We ran r²SCAN+rVV10 on the reaction La-O + H2 → La-H + H-O of one molecule with one La-O bond in glassy LaAlO3 (a single representative La–O bond, 2.68 Å, whose attacked La has 6 O nearest neighbours and whose leaving O has 1 Al and 3 La at angles of 92°, 100° and 141° to it, with the molecule next to the bond prior to reaction) (remark: a learned potential made the glass; other bonds change too) and found that its interatomic distance from the attacked La center to the leaving-group O is 2.63 Å, its La···H separation of the attacked centre and the guest molecule's attacking atom is 2.58 Å, its H(attacking)–H(transferred) distance is 0.75 Å and its leaving O–transferred H separation is 3.30 Å.

When the reaction La-O + H2 → La-H + H-O of one molecule with one La-O bond in glassy La2Si2O7 (representative site with a 2.64 Å La–O bond, target La bound to 8 O, leaving O bound to 1 Si and 3 La inclined at 94°, 98° and 113° to the bond, post-reaction) is calculated with r²SCAN+rVV10 (remark: a learned potential made the glass; other bonds change too; the attacked bond doesn't fully break), the interatomic distance from the attacked La center to the leaving-group O is 2.78 Å, the La···H separation of the attacked centre and the guest molecule's attacking atom is 2.37 Å, the H(attacking)–H(transferred) distance is 3.73 Å and the leaving O–transferred H separation is 1.03 Å.